| crystal | symmetry | case | functional | remark | result |
|---|---|---|---|---|---|
| single Sr impurity in porous organosilicate glass (SiCOH) with methyl groups numbering two-thirds of the Si atoms | - | in the 0 charge state, mean over the most stable site of each cell | r²SCAN | the glass is a bond-switching model | atoms-in-molecules (AIM) charge on Sr 1.67 e; total magnetization 0.0 μ_B |
| monoclinic ZrO2 | P21/c | Sr on Zr's site next to interstitial H, charge -1, atom: Sr with 7 O at 2.29 to 2.46 Å, part of the defect | r²SCAN | - | Sr Bader charge q (ground state) 1.59 e |
| m-HfO2 | - | complex formed by substitutional Sr on the Hf site and substitutional Ti on the Hf site, charge -2, atom: Sr with 7 O at 2.28 to 2.50 Å, part of the defect | r²SCAN | - | Sr Bader charge q (ground state) 1.58 e |